First-principles data

* α-cristobalite SiO₂(101) (4.9 single silanols per nm²) with adsorbed Ge₂H₆, adsorbed as the whole molecule, 0.61 per square nanometre: r2SCAN+rVV10 (remark: this method missed its lab check) adsorption energy, negative when adsorption is favourable -0.36 eV